compound	method	remark	shortest adsorbate-to-substrate Al–Mo bond distance [Å]	shortest adsorbate-to-substrate H–Mo bond distance [Å]	length of the Al–Cl bond in the adsorbed state [Å]	length of the Al–H bond in the adsorbed state [Å]
adsorbed AlH<sub>3</sub>Cl on Mo(110)	rev-vdW-DF2	a bond is so stretched that an adsorbate may be little more than its pieces; some starts fell apart, so it may be short-lived	2.69	1.83	2.11	1.84